Simulation summary

* ferroelectric orthorhombic HfO2, C–Ta complex (C_O–Ta_Hf), charge state -1, 4-fold coordinated O site, C1 symmetry: PBEsol at r2SCAN's lattice C–Ta bond length at the defect 1.943 angstrom